PET-OMAD-S (machine-learned potential) predicts that Ge₅Si₁₀C in P3m1, No. 156 (-1% biaxial strain in the (0001) plane) has a mean atomic volume of 19.3 Å³ per atom.